## Ge1 N4 Si2 [Pm, #6], Sb dopant on a Ge site (site 1 of 2), 1 in 4
LAK results
net spin moment of the cell: 1 μB
largest spin moment on one atom: 0.216 μB

## cubic Laves phase SrIr₂
DFT (PBEsol) results
lattice constant a: 7.647 Å
observed: a = 7.7 Å (C15)

## hcp cobalt metal, (101̄0)-oriented surface, 13.0 Å film
PW91 results
magnetic moment: 1.66 μB per atom

## B4 Ta3 [Immm, #71], (010)-oriented surface, 4.9 Å film
DFT (PBE) results
work function: 4.55 eV

## ordered Ga₀.₆Al₀.₄Sb [Imm2, #44], (100)-oriented surface, 8.7 Å film
r2SCAN meta-GGA results
ionization energy: 4.86 eV

## aluminium arsenide [I4̄m2, #119], neutral Al vacancy, under -1% of biaxial strain in the (001) plane, 32-atom cell, Al-rich
PBE+D4 results
remark: doubtful: it includes the strain energy of another functional's geometry
formation energy: 4.08 eV

## ordered PbZr₀.₅Ti₀.₅O₃ [Amm2, #38], (010)-oriented surface, 4.0 Å film
DFT-LDA results
ionization energy: 5.26 eV

## ordered Hf₀.₅Ti₀.₅Si₂ [F222, #22], (110)-oriented surface, 6.4 Å film
DFT (PBE) results
work function: 4.03 eV